First-principles data

| formula | space group | method | result |
|---|---|---|---|
| CaMnRuAs2 (calcium manganese ruthenium arsenide) | I-4m2 | r2SCAN meta-GGA | electrons per atom (filled shells, As 4p) 4.0; band centre from the Fermi level (filled shells, As 4p) -4.12 eV |
| Cs2NiRh2Se4 (cesium nickel rhodium selenide) | Fmmm | r2SCAN+rVV10 shifted to the HSE06 gap | calculated onset above band gap 0.08 eV; onset of direct absorption at 10 per μm 1.59 eV; direct absorption at 589 nm 4.4 per μm; efficiency of an ideal solar cell 0.5 μm thick by direct absorption 29.0 % |
| Tl4Dy3ErS8 (thallium dysprosium erbium sulfide) | R-3m | r2SCAN+rVV10 shifted to the HSE06 gap | refractive index at 589 nm (across c) 2.73; refractive index at 589 nm (along c) 2.83 |
| ordered Mg0.5Zn2.5Pd | Pbam | r2SCAN meta-GGA | width of hyperbolic range 0.00 eV; mean interband ε2 from 800 to 2500 nm 22 |
| Rh6IrGa | P4/mmm | r2SCAN meta-GGA | plasma frequency 5.22 eV; rms Fermi velocity 4.22 ×10⁵ m/s; resistivity times mean free path 8.42 ×10⁻¹⁶ Ω m²; lowest plasma frequency 3.80 eV; highest plasma frequency 5.80 eV; resistivity times mean free path along best axis 7.03 ×10⁻¹⁶ Ω m² |
| Hf2PtAl3 intermetallic | P63/mmc | r2SCAN meta-GGA | elastic constant (C11) 275 GPa; elastic constant (C12) 84.7 GPa; elastic constant (C13) 91.5 GPa; elastic constant (C33) 301 GPa; elastic constant (C44) 105 GPa |
| BaLaSb2S6 | P21/c | r2SCAN+rVV10 | distance to the next valence band 0.00 eV |
| AgGaO2 (silver gallium oxide) | I-42d | r2SCAN shifted to the HSE06 gap | refractive index at 589 nm (across c) 2.34; refractive index at 589 nm (along c) 2.05 |
| Fe3Sn intermetallic | Pmmn | r2SCAN meta-GGA | field gradient Vzz (Sn) 2.66 ×10²¹ V/m²; field gradient's asymmetry (Sn) 0.40 |
| Cu2V7S12 (copper vanadium sulfide) | P-1 | r2SCAN meta-GGA | nearest neighbours (V–S) 2.33 Å; nearest neighbours (Cu–S) 2.38 Å |
| La2MgFe2 | Cmmm | r2SCAN meta-GGA | unscreened plasma energy of free electrons 3.31 eV; least unscreened plasma energy over polarisations 2.67 eV; lowest plasmon 11.20 eV; plasmonic quality −ε1/ε2 at 633 nm 0.21; sunlight absorbed by an opaque piece 41 %; daylight through a 10 nm film 26 % |
| YMg2Al9 intermetallic | R-3m | r2SCAN meta-GGA | width of hyperbolic range 0.00 eV; mean interband ε2 from 800 to 2500 nm 80 |